Computed values

[ωB97X-D3(BJ)] formation of PtO(CH3)2(CO)2 and N2 from Pt(CH3)2(CO)2 and N2O by gas-phase O-atom transfer: ΔS‡ (298 K, 1 bar, singlet path, vs. separated reactants) = -123.8 J/(mol K), ΔZPE‡ (singlet, relative to separated reactants) = -9.3 kJ/mol
[ωB97X-D3(BJ)] gas-phase conversion of InF3 to In(SiCl3)F2 via silylation by Si2Cl6 with release of SiCl3F: ΔS‡ (298 K, 1 bar, singlet path, vs. separated reactants) = -158.3 J/(mol K), ΔZPE‡ (singlet, relative to separated reactants) = 0.2 kJ/mol